Formula; Space group; Theory; Zn–neighbour distance averaged over the 5 closest atoms [Å]; Cd–neighbour distance averaged over the 5 closest atoms [Å]
monoclinic Ba2 Cd1 O6 Zn3; No. 5; DFT (r2SCAN); 2.096; 2.231